Hf5 Nb1 Ru4 (P4/mmm, tetragonal), (110)-oriented surface, 9.1-Å-thick slab / PET-OMAD-S (machine-learned potential) / specific surface energy 2.1 J m⁻²
Li3Ba2NbN4 (C2/c), (001) surface, 9.6 Å film / HSE06 / specific surface energy 0.9 J m⁻²
Fe4 Ni1 Pt3 (P4/mmm, tetragonal), (110)-oriented surface, 7.5-Å-thick slab / PET-OMat-S (machine-learned potential) / specific surface energy 2.2 J m⁻²
Au1 Ba1 Sc1 (P4/nmm, tetragonal), (100)-oriented surface, 12.0-Å-thick slab / BEEF-vdW (remark: doubtful: it includes the strain energy of another functional's geometry) / specific surface energy 0.7 J m⁻²